Calculated properties

Crystal & Space group & System & Theory & Remark & Result \\
\hline
TiTa5Ge3 & R3 & +1.6% biaxial strain in the (0001) plane & SG4 & - & D(E) averaged from about 0.2 eV below to about 0.2 eV above EF 0.480 states/eV per atom \\
Sn₃Si₆C & Imm2, No. 44 & (001)-plane biaxial strain: +0.5% & r²SCAN & doubtful: the k-mesh, or the interpolation on it, may be too coarse & D(E) averaged from about 0.2 eV below to about 0.2 eV above EF 0.127 states/eV per atom \\
AgNi₂Sn₄ & R3̄m, No. 166 & - & HSE & doubtful & D(E) averaged from about 0.2 eV below to about 0.2 eV above EF 0.262 states/eV per atom \\
Mg3PdGa2Al3 & P-62m & - & optB88-vdW & doubtful & D(E) averaged from about 0.2 eV below to about 0.2 eV above EF 0.334 states/eV per atom \\
Pd₆BiAs & R3̄m, No. 166 & - & BLYP & - & D(E) averaged from about 0.2 eV below to about 0.2 eV above EF 0.606 states/eV per atom \\
FePt₆Pd & Pmm2, No. 25 & lattice parameters set to FeCo₆Pd values & r²SCAN & - & D(E) averaged from about 0.2 eV below to about 0.2 eV above EF 0.883 states/eV per atom; spin polarisation of the electronic states near the Fermi level -11.79 %; maximum local spin moment 2.981 Bohr magnetons \\
SiTe₂ & I4/mcm, No. 140 & at a pressure of 4.5 GPa & SCAN & - & D(E) averaged from about 0.2 eV below to about 0.2 eV above EF 0.413 states/eV per atom \\
K₂TaBr₆ & Fm3̄m, No. 225 & - & r2SCAN+SOC & - & D(E) averaged from about 0.2 eV below to about 0.2 eV above EF 0.851 states/eV per atom \\
L11 PtCu & R3̄m, No. 166 & (101̄0)-plane biaxial strain: -0.8% & r2SCAN+rVV10 & - & D(E) averaged from about 0.2 eV below to about 0.2 eV above EF 0.396 states/eV per atom; mean Fermi speed 7.862 10⁵ m/s \\
Ag₃GaTe₄ & I4̄2m, No. 121 & - & r²SCAN & - & D(E) averaged from about 0.2 eV below to about 0.2 eV above EF 0.652 states/eV per atom; VRH shear modulus G 7.52 GPa; E_Hill 21.41 GPa; C11 50.73 GPa; C12 44.75 GPa; C13 43.41 GPa \\
Co₄PtNi & Pmm2, No. 25 & - & BEEF-vdW & - & D(E) averaged from about 0.2 eV below to about 0.2 eV above EF 1.113 states/eV per atom; spin polarisation of the electronic states near the Fermi level -71.77 %; maximum local spin moment 1.786 Bohr magnetons \\
YIr2In & P63/mmc & - & MS-B86bl & doubtful: the average over energy may be far from the value at the Fermi level itself, and can even change the other way & D(E) averaged from about 0.2 eV below to about 0.2 eV above EF 0.990 states/eV per atom \\